Simulation summary

Ge1 Si3 Y2 (#20); DFT (r2SCAN); mean distance from Ge to its 3 nearest neighbours 2.464 Å